We ran PBE+D3 on CuSbTe2 (R3m) (remark: doubtful: it includes the strain energy of another functional's geometry) and found that its formation enthalpy is 0.16 eV per atom.
When AlCoCu (Pmmm) is calculated with PBE (remark: doubtful: it includes the strain energy of another functional's geometry), the formation enthalpy is 0.26 eV per atom.
When Ni3PtSi2Ti2 (Pm) is calculated with PBEsol (remark: doubtful: it includes the strain energy of another functional's geometry), the formation enthalpy is -0.68 eV per atom.
When Hf2N2O (Cmc21) is calculated with SevenNet-0 (machine-learned potential), the formation enthalpy is -2.05 eV per atom.
We ran LAK on CZr (P63mc) (remark: doubtful: it includes the strain energy of another functional's geometry) and found that its formation enthalpy is -0.47 eV per atom. In the lab, CZr (Fm-3m) shows a formation enthalpy of -47.8 kcal/mol.
When CuNb (Pm-3m) is calculated with PBE (remark: doubtful: it includes the strain energy of another functional's geometry), the formation enthalpy is 0.19 eV per atom.
When CLaOY (R3m) is calculated with r2SCAN (remark: doubtful: it includes the strain energy of another functional's geometry), the formation enthalpy is -1.82 eV per atom.
We ran r2SCAN on O2Si (C2221) and found that its formation enthalpy is -3.05 eV per atom. Measurements on O2Si (alpha quartz, P3121) find a formation enthalpy of -910.94 kJ/mol.
We ran PET-MAD-S 1.6 (machine-learned potential) on Zr3PtS8 (R-3m) and found that its formation enthalpy is -1.41 eV per atom.
When MoS4Sn (P-6m2) is calculated with r2SCAN (remark: doubtful: it includes the strain energy of another functional's geometry), the formation enthalpy is -0.50 eV per atom.
When BaF2I2Sr (R-3m) is calculated with PBEsol, the formation enthalpy is -2.67 eV per atom.
When Rb2ClBr (P4mm) is calculated with rSCAN (remark: doubtful: it includes the strain energy of another functional's geometry), the formation enthalpy is -2.09 eV per atom.
When CaCuH3 (Pm-3m) is calculated with PBE, the formation enthalpy is -0.36 eV per atom.
When CrN6Nb3Ti2 (Cm) is calculated with PBEsol (remark: doubtful: it includes the strain energy of another functional's geometry), the formation enthalpy is -1.27 eV per atom.
We ran PBEsol on Ta3Si4C5Ge2 (Cm) and found that its formation enthalpy is 0.06 eV per atom.
When As2BeGe (R3m) is calculated with MACE-MPA-0 (machine-learned potential), the formation enthalpy is -0.13 eV per atom.